* Ca3Mg3Gd2 (R-3m): PET-OMat-S (machine-learned potential) formation energy 0.03 eV per atom
* tetragonal LuNbO₄ (P4̄m2, tetragonal): PBEsol formation energy -3.06 eV per atom
* monoclinic InAl₇N₈ (Cm, monoclinic): PBEsol formation energy -1.30 eV per atom
* monoclinic ScGaN₂ (C2/m, monoclinic): PBE (remark: doubtful: it includes the strain energy of another functional's geometry) formation energy -0.92 eV per atom
* trigonal Hf₂TiC₃ (P3̄m1, trigonal): MS2 formation energy -0.94 eV per atom
* HfPdSe2Te2 (Pm): LDA (remark: doubtful: it includes the strain energy of another functional's geometry) formation energy -0.63 eV per atom
* ScLuAl2O6 (P-3m1): PBEsol formation energy -3.31 eV per atom
* tetragonal SnZnTe₂ (P4/mmm, tetragonal): PBE formation energy 0.09 eV per atom